When CH₃CH(CH₃)OH* → CH₃CH(CH₂)OH* + H* on Ru(0001) with 3.1 Me-amd per nm² (1.59 nm² cell, Me-amd: N,N'-dimethylacetamidinate) is calculated with harmonic transition-state theory on rev-vdW-DF2 (remark: this method missed its lab check on clean surfaces' barriers; the barrier may be too high, as the path starts above the reactants' lowest state; may be too fast, as any rise to the separated fragments isn't counted), the lg(k_fwd/s⁻¹) at 200 °C is -1.2, the lg(k_fwd/s⁻¹) at 300 °C is 0.8, the lg(k_fwd/s⁻¹) at 400 °C is 2.3 and the common logarithm of the reaction probability per surface collision from the gas phase at 300 °C, layer blocking not included is -11.9.